{"compound": "monoclinic InAlO3 (010)", "space_group": "Cc", "system": "film thickness 9.2 Å", "method": "SevenNet-0 (machine-learned potential)", "surface energy [J/m²]": 1.13}
{"compound": "orthorhombic Fe2CoNi (100)", "space_group": "Imm2", "system": "film thickness 7.4 Å", "method": "MEAM (force field)", "surface energy [J/m²]": 2.20}